Relaxed structures from a DFT study of Ar on Pt's site at the 1/2⟨110⟩ 60° dislocation in Pt (Fm-3m)

They can include metastable forms and reference structures, such as a clean host or a free molecule. Learned potentials proposed many of the starting structures, and made any amorphous part.

The defect in the dipole's cell (ArPt629), relaxed in PBEsol with the first 420 atoms held:
630
Lattice="42.2779 0 -0.6929 1.1936 27.1104 0.6847 0 0 8.3149" pbc="T T T"
Pt 19.886 1.14 -0.294
Pt 26.504 3.087 -0.287
Pt 40.86 10.074 -0.264
Pt 42.398 12.442 -0.335
Pt 14.929 1.365 -0.198
Pt 28.166 5.28 -0.194
Pt 23.306 5.441 -0.23
Pt 25.012 7.633 -0.173
Pt 39.349 7.726 -0.17
Pt 31.406 2.979 -0.138
Pt 41.211 3.319 -0.053
Pt 33.006 5.25 -0.098
Pt 37.839 5.403 -0.083
Pt 29.799 7.508 -0.136
Pt 34.577 7.553 -0.115
Pt 39.685 1.034 0.012
Pt 36.293 3.096 -0.031
Pt 6.497 8.136 0.16
Pt 19.104 19.406 0.208
Pt 3.283 10.302 0.276
Pt 1.832 7.935 0.397
Pt 19.376 26.111 0.375
Pt 3.902 3.552 0.641
Pt 0.425 5.613 0.55
Pt 2.385 1.282 0.67
Pt 5.384 5.79 0.67
Pt 7.409 1.505 0.841
Pt 42.799 23.824 0.782
Pt 22.359 1.022 1.047
Pt 17.409 1.259 1.143
Pt 24.053 3.176 1.091
Pt 40.049 12.33 1.115
Pt 41.607 14.702 1.062
Pt 12.444 1.446 1.191
Pt 19.124 3.394 1.151
Pt 9.064 3.68 1.159
Pt 30.59 5.237 1.244
Pt 25.738 5.352 1.16
Pt 20.866 5.542 1.173
Pt 15.929 5.752 1.247
Pt 27.405 7.556 1.227
Pt 22.625 7.728 1.214
Pt 41.734 7.829 1.162
Pt 38.498 9.97 1.181
Pt 33.849 3.011 1.324
Pt 14.135 3.605 1.255
Pt 35.419 5.313 1.308
Pt 40.266 5.507 1.277
Pt 10.762 5.854 1.346
Pt 32.19 7.507 1.269
Pt 36.963 7.631 1.253
Pt 17.899 7.949 1.26
Pt 13.284 8.148 1.343
Pt 24.306 9.941 1.27
Pt 19.616 10.17 1.302
Pt 37.2 0.908 1.405
Pt 42.171 1.156 1.377
Pt 38.747 3.204 1.353
Pt 8.763 8.133 1.436
Pt 14.958 10.408 1.369
Pt 21.236 12.392 1.36
Pt 16.558 12.638 1.411
Pt 2.049 26.11 1.411
Pt 7.009 26.345 1.436
Pt 10.299 10.499 1.458
Pt 11.866 12.784 1.473
Pt 18.149 14.861 1.467
Pt 13.451 15.044 1.499
Pt 8.742 15.061 1.545
Pt 15.062 17.283 1.539
Pt 10.327 17.362 1.539
Pt 7.154 19.589 1.536
Pt 3.893 21.74 1.505
Pt 8.726 21.892 1.52
Pt 5.439 24.047 1.453
Pt 5.625 10.413 1.583
Pt 7.17 12.741 1.56
Pt 4.032 14.919 1.631
Pt 5.595 17.263 1.58
Pt 2.381 19.417 1.591
Pt 16.719 19.502 1.596
Pt 11.931 19.631 1.558
Pt 13.566 21.857 1.617
Pt 10.327 24.161 1.561
Pt 4.186 8.041 1.68
Pt 0.937 10.184 1.742
Pt 2.468 12.557 1.679
Pt 0.869 17.07 1.684
Pt 18.426 21.693 1.653
Pt 20.14 23.853 1.695
Pt 15.229 24.049 1.711
Pt 21.849 25.993 1.715
Pt 11.971 26.372 1.709
Pt 16.908 26.219 1.792
Pt 2.878 5.714 1.933
Pt 1.406 3.435 2.005
Pt 4.893 1.414 2.082
Pt 41.839 25.987 2.124
Pt 6.46 3.672 2.175
Pt 42.273 19.314 2.337
Pt 42.398 12.442 2.437
Pt 19.886 1.14 2.478
Pt 9.943 1.492 2.474
Pt 26.504 3.087 2.484
Pt 21.594 3.28 2.498
Pt 23.306 5.441 2.541
Pt 40.859 10.074 2.507
Pt 14.929 1.365 2.573
Pt 31.406 2.979 2.634
Pt 16.637 3.508 2.587
Pt 28.166 5.28 2.577
Pt 18.411 5.65 2.59
Pt 8.079 5.824 2.644
Pt 29.799 7.508 2.636
Pt 25.012 7.633 2.599
Pt 39.349 7.726 2.602
Pt 20.252 7.835 2.617
Pt 36.293 3.096 2.741
Pt 41.211 3.319 2.719
Pt 11.615 3.668 2.662
Pt 33.006 5.25 2.674
Pt 37.839 5.403 2.688
Pt 13.394 5.828 2.683
Pt 34.577 7.553 2.657
Pt 15.576 8.061 2.684
Pt 21.955 10.049 2.667
Pt 17.285 10.295 2.717
Pt 39.685 1.034 2.783
Pt 11.017 8.177 2.773
Pt 12.629 10.482 2.798
Pt 18.898 12.518 2.77
Pt 14.214 12.732 2.826
Pt 2.986 23.939 2.84
Pt 4.534 26.236 2.789
Pt 6.497 8.136 2.932
Pt 7.97 10.47 2.898
Pt 9.519 12.784 2.899
Pt 15.803 14.967 2.87
Pt 11.096 15.078 2.904
Pt 17.423 17.193 2.923
Pt 7.96 17.331 2.938
Pt 12.695 17.344 2.923
Pt 4.767 19.512 2.939
Pt 9.541 19.634 2.925
Pt 1.466 21.637 2.916
Pt 6.312 21.83 2.886
Pt 11.142 21.902 2.95
Pt 7.883 24.131 2.87
Pt 9.486 26.403 2.935
Pt 3.283 10.302 3.048
Pt 4.817 12.664 3.001
Pt 6.387 15.004 2.968
Pt 3.231 17.173 3.01
Pt 19.104 19.406 2.98
Pt 14.325 19.58 2.967
Pt 15.994 21.783 3.035
Pt 12.779 24.121 3.044
Pt 1.679 14.814 3.077
Pt 17.681 23.958 3.103
Pt 19.376 26.111 3.147
Pt 1.832 7.935 3.169
Pt 14.443 26.308 3.173
Pt 0.425 5.613 3.322
Pt 2.385 1.282 3.441
Pt 3.902 3.552 3.412
Pt 5.385 5.79 3.442
Pt 7.409 1.505 3.613
Pt 42.799 23.824 3.553
Pt 22.359 1.022 3.818
Pt 41.607 14.702 3.833
Pt 17.409 1.259 3.915
Pt 24.053 3.176 3.863
Pt 19.124 3.394 3.923
Pt 9.064 3.68 3.931
Pt 25.738 5.352 3.931
Pt 20.866 5.543 3.944
Pt 41.734 7.829 3.933
Pt 40.049 12.33 3.886
Pt 12.444 1.446 3.963
Pt 14.135 3.605 4.027
Pt 30.59 5.237 4.016
Pt 40.266 5.507 4.048
Pt 15.929 5.752 4.018
Pt 32.19 7.507 4.04
Pt 27.405 7.556 3.998
Pt 36.963 7.631 4.025
Pt 22.625 7.728 3.986
Pt 17.9 7.949 4.032
Pt 24.306 9.941 4.042
Pt 38.498 9.97 3.953
Pt 42.171 1.156 4.149
Pt 33.849 3.011 4.096
Pt 38.747 3.204 4.125
Pt 35.419 5.313 4.079
Pt 10.763 5.854 4.118
Pt 13.284 8.148 4.114
Pt 19.616 10.17 4.074
Pt 14.958 10.408 4.14
Pt 21.236 12.392 4.132
Pt 37.2 0.908 4.177
Pt 8.763 8.133 4.208
Pt 10.299 10.499 4.23
Pt 16.558 12.638 4.183
Pt 11.866 12.784 4.245
Pt 18.149 14.861 4.239
Pt 5.439 24.047 4.225
Pt 2.049 26.11 4.182
Pt 7.009 26.345 4.208
Pt 7.17 12.741 4.331
Pt 13.451 15.044 4.271
Pt 8.742 15.061 4.316
Pt 15.062 17.283 4.311
Pt 10.327 17.362 4.311
Pt 7.153 19.589 4.308
Pt 11.931 19.631 4.33
Pt 3.893 21.74 4.277
Pt 8.726 21.892 4.292
Pt 10.327 24.161 4.332
Pt 5.625 10.413 4.355
Pt 2.468 12.557 4.45
Pt 4.032 14.919 4.403
Pt 5.595 17.263 4.352
Pt 2.381 19.417 4.362
Pt 16.719 19.502 4.367
Pt 18.426 21.693 4.425
Pt 13.566 21.857 4.389
Pt 4.186 8.041 4.452
Pt 0.937 10.184 4.514
Pt 0.869 17.07 4.456
Pt 20.14 23.853 4.467
Pt 15.229 24.049 4.482
Pt 21.849 25.992 4.487
Pt 11.971 26.372 4.48
Pt 16.908 26.219 4.564
Pt 2.878 5.714 4.705
Pt 1.406 3.435 4.777
Pt 4.894 1.414 4.854
Pt 6.46 3.672 4.947
Pt 41.839 25.987 4.895
Pt 42.273 19.314 5.109
Pt 19.886 1.14 5.25
Pt 9.943 1.492 5.246
Pt 42.398 12.442 5.208
Pt 14.929 1.365 5.345
Pt 26.504 3.087 5.256
Pt 21.594 3.28 5.27
Pt 28.166 5.28 5.349
Pt 23.306 5.441 5.313
Pt 40.859 10.074 5.279
Pt 31.406 2.979 5.406
Pt 16.638 3.508 5.359
Pt 11.615 3.668 5.433
Pt 33.006 5.25 5.445
Pt 18.412 5.65 5.362
Pt 8.079 5.824 5.416
Pt 29.799 7.508 5.408
Pt 25.012 7.633 5.37
Pt 34.577 7.553 5.428
Pt 39.349 7.726 5.373
Pt 20.252 7.835 5.389
Pt 21.955 10.049 5.439
Pt 36.293 3.096 5.513
Pt 41.211 3.319 5.491
Pt 37.839 5.403 5.46
Pt 13.394 5.828 5.455
Pt 15.576 8.061 5.456
Pt 11.017 8.177 5.545
Pt 17.285 10.295 5.489
Pt 18.898 12.518 5.542
Pt 39.685 1.034 5.555
Pt 12.629 10.482 5.569
Pt 14.214 12.732 5.597
Pt 15.803 14.967 5.641
Pt 2.986 23.939 5.612
Pt 7.883 24.131 5.642
Pt 4.534 26.236 5.56
Pt 6.497 8.136 5.703
Pt 7.97 10.47 5.67
Pt 9.519 12.784 5.67
Pt 6.387 15.004 5.739
Pt 11.096 15.078 5.675
Pt 17.423 17.193 5.695
Pt 7.96 17.331 5.71
Pt 12.695 17.344 5.695
Pt 4.767 19.512 5.711
Pt 9.541 19.634 5.697
Pt 14.325 19.58 5.739
Pt 1.465 21.637 5.688
Pt 6.312 21.83 5.658
Pt 11.142 21.902 5.722
Pt 9.486 26.403 5.706
Pt 3.283 10.302 5.819
Pt 4.817 12.664 5.772
Pt 1.679 14.814 5.848
Pt 3.231 17.173 5.782
Pt 19.104 19.406 5.751
Pt 15.994 21.783 5.807
Pt 12.779 24.121 5.815
Pt 1.832 7.935 5.94
Pt 17.68 23.958 5.875
Pt 19.376 26.111 5.919
Pt 14.443 26.308 5.944
Pt 0.425 5.613 6.093
Pt 2.385 1.282 6.213
Pt 3.902 3.552 6.184
Pt 5.385 5.79 6.213
Pt 42.799 23.824 6.325
Pt 7.409 1.505 6.384
Pt 22.359 1.022 6.59
Pt 24.053 3.176 6.634
Pt 41.607 14.702 6.605
Pt 17.409 1.259 6.687
Pt 12.444 1.446 6.735
Pt 19.124 3.394 6.695
Pt 9.064 3.68 6.702
Pt 25.738 5.352 6.703
Pt 20.866 5.543 6.716
Pt 41.734 7.829 6.705
Pt 38.498 9.97 6.725
Pt 40.049 12.33 6.658
Pt 14.135 3.605 6.798
Pt 30.59 5.237 6.788
Pt 40.266 5.507 6.82
Pt 15.929 5.752 6.79
Pt 32.19 7.507 6.812
Pt 27.405 7.556 6.77
Pt 36.963 7.631 6.797
Pt 22.625 7.728 6.758
Pt 17.9 7.949 6.803
Pt 24.306 9.941 6.814
Pt 19.616 10.17 6.846
Pt 37.2 0.908 6.948
Pt 42.171 1.156 6.921
Pt 33.849 3.011 6.867
Pt 38.747 3.204 6.897
Pt 35.419 5.313 6.851
Pt 10.762 5.854 6.889
Pt 13.284 8.148 6.886
Pt 14.958 10.408 6.912
Pt 21.236 12.392 6.904
Pt 8.763 8.133 6.98
Pt 10.299 10.499 7.002
Pt 16.558 12.638 6.954
Pt 11.866 12.784 7.017
Pt 18.149 14.861 7.011
Pt 13.451 15.044 7.042
Pt 3.893 21.74 7.048
Pt 5.439 24.047 6.996
Pt 2.049 26.11 6.954
Pt 7.009 26.345 6.979
Pt 5.625 10.413 7.126
Pt 7.17 12.741 7.103
Pt 8.742 15.061 7.088
Pt 5.595 17.263 7.123
Pt 15.062 17.283 7.083
Pt 10.327 17.362 7.083
Pt 2.381 19.417 7.134
Pt 16.719 19.502 7.139
Pt 7.153 19.589 7.08
Pt 11.931 19.631 7.101
Pt 8.726 21.892 7.063
Pt 10.327 24.161 7.104
Pt 4.186 8.041 7.224
Pt 2.468 12.557 7.222
Pt 4.032 14.919 7.174
Pt 0.869 17.07 7.227
Pt 18.426 21.693 7.196
Pt 13.566 21.857 7.16
Pt 20.14 23.853 7.239
Pt 0.937 10.184 7.286
Pt 15.229 24.049 7.254
Pt 21.849 25.992 7.259
Pt 16.908 26.219 7.336
Pt 11.971 26.372 7.252
Pt 1.406 3.435 7.549
Pt 2.878 5.714 7.477
Pt 4.893 1.414 7.625
Pt 6.46 3.672 7.718
Pt 41.839 25.987 7.667
Pt 42.273 19.314 7.88
Pt 9.943 1.492 8.018
Pt 21.594 3.28 8.042
Pt 16.637 3.508 8.131
Pt 18.411 5.65 8.134
Pt 11.615 3.668 8.205
Pt 8.079 5.824 8.187
Pt 13.393 5.828 8.227
Pt 20.252 7.835 8.16
Pt 15.576 8.061 8.227
Pt 21.955 10.049 8.211
Pt 11.017 8.177 8.317
Pt 17.285 10.295 8.261
Pt 12.629 10.482 8.341
Pt 18.898 12.518 8.314
Pt 4.533 26.236 8.332
Pt 7.97 10.47 8.442
Pt 14.214 12.732 8.369
Pt 9.519 12.784 8.442
Pt 15.803 14.967 8.413
Pt 11.096 15.078 8.447
Pt 6.312 21.83 8.429
Pt 2.986 23.939 8.384
Pt 7.883 24.131 8.414
Pt 4.817 12.664 8.544
Pt 6.387 15.004 8.511
Pt 17.423 17.193 8.467
Pt 7.96 17.331 8.482
Pt 12.695 17.344 8.467
Pt 4.767 19.512 8.483
Pt 9.541 19.634 8.468
Pt 14.325 19.58 8.511
Pt 1.465 21.637 8.46
Pt 11.142 21.902 8.493
Pt 9.485 26.403 8.478
Pt 1.679 14.814 8.62
Pt 3.231 17.173 8.554
Pt 15.994 21.783 8.578
Pt 17.68 23.958 8.647
Pt 12.779 24.121 8.587
Pt 14.443 26.308 8.716
Pt 24.835 0.916 -0.363
Pt 29.764 0.763 -0.293
Pt 39.257 14.577 -0.265
Pt 36.134 9.876 -0.162
Pt 37.696 12.219 -0.213
Pt 26.667 9.846 -0.119
Pt 31.401 9.779 -0.122
Pt 28.277 12.088 -0.082
Pt 32.984 12.075 -0.128
Pt 29.86 14.369 -0.064
Pt 34.55 14.387 -0.148
Pt 31.403 16.671 -0.077
Pt 34.723 0.817 -0.031
Pt 23.577 12.266 -0.048
Pt 25.174 14.478 -0.001
Pt 26.768 16.698 0.034
Pt 28.421 18.951 0.032
Pt 20.491 14.731 0.057
Pt 22.104 16.936 0.108
Pt 23.758 19.149 0.147
Pt 25.524 21.361 0.17
Pt 27.604 23.531 0.191
Pt 32.735 23.461 0.204
Pt 20.821 21.588 0.253
Pt 22.597 23.755 0.275
Pt 29.313 25.681 0.275
Pt 24.337 25.888 0.283
Pt 34.33 25.686 0.522
Pt 39.365 25.877 0.748
Pt 37.873 23.625 0.777
Pt 41.344 21.528 0.897
Pt 27.306 0.811 1.038
Pt 39.919 19.181 1.04
Pt 36.58 21.312 1.044
Pt 38.44 16.818 1.131
Pt 32.232 0.752 1.23
Pt 28.955 3.011 1.156
Pt 35.34 12.125 1.223
Pt 36.902 14.466 1.182
Pt 35.225 18.96 1.214
Pt 32.05 21.154 1.241
Pt 29.033 9.791 1.267
Pt 33.768 9.803 1.252
Pt 30.627 12.05 1.284
Pt 25.923 12.155 1.319
Pt 32.2 14.326 1.285
Pt 33.733 16.635 1.274
Pt 30.646 18.879 1.297
Pt 27.517 14.39 1.357
Pt 22.835 14.602 1.416
Pt 29.097 16.646 1.376
Pt 27.845 21.219 1.443
Pt 24.438 16.815 1.463
Pt 19.765 17.071 1.521
Pt 26.067 19.036 1.498
Pt 30.208 23.365 1.52
Pt 21.443 19.272 1.575
Pt 23.201 21.479 1.607
Pt 25.081 23.649 1.613
Pt 26.829 25.767 1.638
Pt 31.793 25.638 1.695
Pt 35.338 23.558 1.965
Pt 36.859 25.771 2.084
Pt 40.345 23.72 2.195
Pt 38.946 21.42 2.342
Pt 24.834 0.918 2.406
Pt 40.793 16.945 2.445
Pt 29.757 0.746 2.484
Pt 39.256 14.578 2.507
Pt 37.567 19.057 2.507
Pt 36.135 9.872 2.611
Pt 32.983 12.055 2.645
Pt 37.696 12.216 2.559
Pt 34.548 14.374 2.625
Pt 36.087 16.706 2.588
Pt 34.303 21.207 2.578
Pt 34.712 0.81 2.742
Pt 26.666 9.847 2.653
Pt 31.4 9.768 2.652
Pt 28.274 12.085 2.69
Pt 23.576 12.265 2.724
Pt 29.855 14.334 2.712
Pt 31.418 16.588 2.722
Pt 32.896 18.905 2.706
Pt 25.177 14.484 2.772
Pt 20.491 14.731 2.828
Pt 26.77 16.714 2.815
Pt 28.379 18.927 2.835
Pt 29.998 21.048 2.782
Pt 22.106 16.938 2.881
Pt 23.773 19.157 2.931
Pt 27.601 23.5 2.949
Pt 25.563 21.374 2.963
Pt 20.831 21.591 3.022
Pt 32.709 23.447 2.985
Pt 22.601 23.756 3.045
Pt 29.312 25.63 3.03
Pt 24.334 25.89 3.053
Pt 34.299 25.675 3.3
Pt 39.359 25.876 3.521
Pt 37.868 23.625 3.553
Pt 41.335 21.528 3.663
Pt 27.299 0.815 3.804
Pt 39.913 19.182 3.803
Pt 36.607 21.305 3.826
Pt 28.953 3.013 3.924
Pt 38.44 16.818 3.902
Pt 32.222 0.742 4.002
Pt 29.033 9.792 4.041
Pt 33.768 9.804 4.026
Pt 35.34 12.126 3.993
Pt 36.903 14.465 3.954
Pt 33.74 16.634 4.045
Pt 35.248 18.948 3.983
Pt 30.628 12.051 4.06
Pt 25.924 12.159 4.091
Pt 32.2 14.328 4.061
Pt 27.518 14.397 4.131
Pt 22.835 14.603 4.185
Pt 29.102 16.655 4.171
Pt 24.443 16.82 4.236
Pt 30.644 18.902 4.231
Pt 19.765 17.071 4.293
Pt 26.096 19.055 4.286
Pt 21.443 19.273 4.338
Pt 32.057 21.193 4.258
Pt 27.945 21.253 4.378
Pt 23.207 21.482 4.382
Pt 30.141 23.288 4.361
Pt 25.076 23.653 4.388
Pt 26.822 25.77 4.399
Pt 31.756 25.604 4.478
Pt 35.307 23.537 4.731
Pt 36.843 25.764 4.854
Pt 40.346 23.719 4.966
Pt 38.958 21.416 5.116
Pt 24.834 0.917 5.179
Pt 40.793 16.946 5.215
Pt 29.757 0.758 5.253
Pt 37.696 12.219 5.331
Pt 39.257 14.577 5.278
Pt 37.578 19.057 5.288
Pt 26.667 9.847 5.424
Pt 31.401 9.779 5.426
Pt 36.134 9.876 5.383
Pt 32.984 12.076 5.419
Pt 34.55 14.387 5.4
Pt 36.088 16.715 5.363
Pt 34.319 21.183 5.399
Pt 34.712 0.808 5.511
Pt 28.277 12.092 5.461
Pt 23.578 12.267 5.495
Pt 29.861 14.373 5.489
Pt 25.176 14.483 5.543
Pt 31.406 16.681 5.52
Pt 32.896 18.923 5.504
Pt 20.491 14.731 5.599
Pt 26.776 16.71 5.592
Pt 22.106 16.938 5.651
Pt 28.459 18.967 5.659
Pt 23.768 19.154 5.7
Pt 25.558 21.37 5.728
Pt 27.583 23.532 5.733
Pt 20.818 21.587 5.788
Pt 32.676 23.389 5.784
Pt 22.592 23.755 5.816
Pt 29.293 25.681 5.779
Pt 24.334 25.889 5.826
Pt 34.296 25.66 6.069
Pt 37.872 23.621 6.32
Pt 39.359 25.875 6.29
Pt 41.342 21.529 6.438
Pt 27.299 0.827 6.579
Pt 39.92 19.181 6.578
Pt 36.62 21.301 6.617
Pt 28.954 3.017 6.697
Pt 36.903 14.47 6.727
Pt 38.442 16.817 6.674
Pt 32.231 0.745 6.771
Pt 29.035 9.796 6.811
Pt 33.768 9.811 6.796
Pt 30.63 12.075 6.829
Pt 35.341 12.131 6.766
Pt 32.199 14.372 6.831
Pt 33.738 16.663 6.817
Pt 35.229 18.964 6.773
Pt 25.925 12.155 6.862
Pt 27.518 14.389 6.9
Pt 29.118 16.708 6.933
Ar 30.78 20.768 6.934
Pt 22.834 14.601 6.957
Pt 24.441 16.818 7.005
Pt 26.103 19.043 7.042
Pt 19.766 17.07 7.064
Pt 21.436 19.272 7.111
Pt 27.942 21.256 7.076
Pt 23.181 21.477 7.145
Pt 30.076 23.484 7.104
Pt 25.066 23.65 7.159
Pt 31.79 25.629 7.238
Pt 26.829 25.773 7.178
Pt 35.338 23.542 7.504
Pt 36.858 25.767 7.623
Pt 40.347 23.719 7.738
Pt 38.964 21.415 7.898
Pt 40.794 16.946 7.988
Pt 34.202 21.217 8.041
Pt 36.086 16.719 8.135
Pt 37.578 19.058 8.058
Pt 32.87 18.911 8.178
